Compound; System; Method; Remark; BE(Si 2p3/2) relative to E_vac of the surface prior to adsorption (single-line experimental calibration) [eV]; ΔBE(Si 2p3/2) vs. the substrate peak [eV]
Si(111), with one H on each top Si atom; "surface Si atom (bonded to 3 Si, and to F of the adsorbate; level with the adsorbate-free surface's top heavy atom; one of 2 alike) beside reacted ClF3 (split into ClF (with no bond to the surface) and 2 × F (on Si)), coverage 0.87 per nm²"; PBEsol ΔSCF on r²SCAN+rVV10 geometries; other products may be lower; 105.07; 0.95